First-principles data

wurtzite CdSe in P6$_{3}$mc, carbon on the selenium site (C$_{Se}$), 1/18 substitution | DFT (r2SCAN) | net μ$_{spin}$ per cell 2 μB
CuAg$_{2}$FeO$_{4}$ in P2/m, neutral silver on the copper site (Ag$_{Cu}$), periodic cell with 32 atoms | DFT (r2SCAN) (remark: doubtful) | net μ$_{spin}$ per cell 4.004 μB | maximum local spin moment 1.638 μB
AlCr$_{3}$Mn$_{2}$Se$_{8}$ in R$\bar{3}$m, sulfur on the selenium site (S$_{Se}$) (next to 3 Cr and 1 Mn), 1/16 substitution | r2SCAN+rVV10 | net μ$_{spin}$ per cell 38 μB | maximum local spin moment 4.351 μB
wolframite InTaO4 in P2/c, Zn substituting for In, 1 in 4 | vdW-DF | net μ$_{spin}$ per cell 1 μB | maximum local spin moment 0.105 μB
alpha-Zn$_{3}$BPO$_{7}$, iron on the zinc site (Fe$_{Zn}$) (site 1 of 3), 1/12 substitution | DFT (r2SCAN) | net μ$_{spin}$ per cell 4 μB | maximum local spin moment 3.499 μB
AlGa$_{7}$N$_{8}$ in P3m1, carbon on the nitrogen site (C$_{N}$) (site 6 of 8), 12.5% C doping | DFT (LDA) (remark: doubtful: the k-mesh, or the interpolation on it, may be too coarse) | net μ$_{spin}$ per cell 0.186 μB | maximum local spin moment 0.095 μB
Cu2HgSnTe4 in I-42m, Ti substituting for Hg, 1 in 4 | DFT-PBEsol (remark: doubtful) | net μ$_{spin}$ per cell 0.445 μB | maximum local spin moment 0.359 μB
chalcopyrite AlCuS$_{2}$, germanium on the sulfur site (Ge$_{S}$), 1/16 substitution | DFT (LDA) (remark: doubtful) | net μ$_{spin}$ per cell 0.210 μB | maximum local spin moment 0.101 μB
Cd$_{2}$SeTe in Pmm2, neutral cadmium vacancy (V$_{Cd}$) (site 1 of 6), periodic cell with 24 atoms | rVV10 (remark: doubtful) | net μ$_{spin}$ per cell 0.323 μB | maximum local spin moment 0.041 μB
Cs$_{2}$GeAs$_{2}$ in Ibam, sulfur on the arsenic site (S$_{As}$), 1/12 substitution | DFT (r2SCAN) | net μ$_{spin}$ per cell 1 μB | maximum local spin moment 0.191 μB
Mo$_{2}$Ag$_{6}$O$_{7}$F$_{3}$Cl in P3m1, hydrogen on the oxygen site (H$_{O}$) (site 2 of 3), 1/14 substitution | DFT-PBEsol | net μ$_{spin}$ per cell 1 μB | maximum local spin moment 0.435 μB
InAgMg$_{2}$S$_{4}$ in I$\bar{4}$2m, gallium on the magnesium site (Ga$_{Mg}$), 1/10 substitution | DFT (r2SCAN) (remark: doubtful: the moment doesn't fit the electron count, so bands are partly filled on this k-mesh) | net μ$_{spin}$ per cell 0.750 μB | maximum local spin moment 0.170 μB
ZnCd$_{7}$Se$_{5}$Te$_{3}$ in Pm, arsenic on the selenium site (As$_{Se}$) (site 2 of 5), 1/10 substitution | DFT (r2SCAN) (remark: doubtful) | net μ$_{spin}$ per cell 0.336 μB | maximum local spin moment 0.121 μB
MnUBa$_{2}$O$_{6}$ in Fm$\bar{3}$m, tantalum on the uranium site (Ta$_{U}$), 1/4 substitution | DFT (r2SCAN) | net μ$_{spin}$ per cell 19 μB | maximum local spin moment 4.239 μB
Si$_{2}$CN$_{4}$ in Pc, iron on the silicon site (Fe$_{Si}$), 1/8 substitution | DFT (r2SCAN) | net μ$_{spin}$ per cell 4.001 μB | maximum local spin moment 3.454 μB
m-NbLaO$_{4}$, selenium on the niobium site (Se$_{Nb}$), 1/4 substitution | DFT (r2SCAN) | net μ$_{spin}$ per cell 1 μB | maximum local spin moment 0.276 μB
InSbO3, Hg substituting for In in a sheet, 1 in 6 | DFT-PBEsol | net μ$_{spin}$ per cell 0.925 μB | maximum local spin moment 0.076 μB
VSnInBr$_{6}$ in P312, sulfur on the bromine site (S$_{Br}$), 1/18 substitution | DFT (r2SCAN) | net μ$_{spin}$ per cell 5 μB | maximum local spin moment 1.979 μB
ZnMg$_{7}$O$_{8}$ in Pmmm, phosphorus on the oxygen site (P$_{O}$) (site 1 of 4), 1/16 substitution | DFT-PBEsol (remark: doubtful) | net μ$_{spin}$ per cell 0.500 μB | maximum local spin moment 0.143 μB
Sr$_{3}$Ga$_{3}$Ge$_{2}$TaO$_{14}$ in P321, indium on the germanium site (In$_{Ge}$), 1/4 substitution | AM05 | net μ$_{spin}$ per cell 1 μB | maximum local spin moment 0.299 μB
SrSiO3 in Pm-3m, Rh substituting for Si, 1 in 8 | DFT (r2SCAN) | net μ$_{spin}$ per cell 1 μB | maximum local spin moment 0.413 μB
α-OsP$_{4}$ in P2$_{1}$/c, cobalt on the osmium site (Co$_{Os}$), 1/6 substitution | EV93 (remark: doubtful) | net μ$_{spin}$ per cell 0.495 μB | maximum local spin moment 0.310 μB
zircon-type VScO$_{4}$, palladium on the vanadium site (Pd$_{V}$), 1/8 substitution | PBEsol+SOC | net μ$_{spin}$ per cell 1.002 μB | maximum local spin moment 0.375 μB | highest atom-resolved orbital moment m$_{L}$ in absolute value 0.227 μB
tau-MnAl in P4/mmm, Cd substituting for Al, 1 in 16 | DFT (r2SCAN) (remark: doubtful) | net μ$_{spin}$ per cell 45.31 μB